{"compound": "HgAuTe2", "space_group": "R-3m", "system": "type: chalcopyrite", "method": "the relaxation of a second structure type (r2SCAN)", "volume difference of the chalcopyrite polymorph relative to the original structure [%]": 24.3, "computed shift in the Kohn–Sham gap upon conversion to the chalcopyrite polymorph [eV]": 0.00}